Compound	Symmetry	System	Theory	Calculated minimum direct band gap [eV]
LiSc2TaO6	R3	+1.5% biaxial strain in the (0001) plane	GW (G₀W₀@PBEsol)	6.258